First-principles data

| Crystal | Symmetry | System | Functional | Remark | Result |
|---|---|---|---|---|---|
| PdFeOTe | P4/nmm | at 1.5 GPa | HSE06 hybrid DFT | - | calculated E_g 0.00 eV |
| WSe3 | Im-3 | - | DFT (PBEsol) | without LO-TO splitting | highest optical phonon frequency at Γ 273 1/cm |